Task: estimate the vdW-DF3-opt2 result for a (100)-oriented wurtzite-derived Mg₂SbN₃ surface [Cmc2₁] (15.4 Å thick).
Answer: ionization potential (IP) 5.15 eV